DFT results

amorphous InGaZnO4 (cooled at 270 K/ps), Ga atom (bonded to 4 O at 1.85 to 1.91 Å), defect-free, quenched sample 5; LAK on r²SCAN geometries (remark: such values missed their lab check; a learned potential made the glass); ⁷¹Ga QCC (C_Q) 13.6 MHz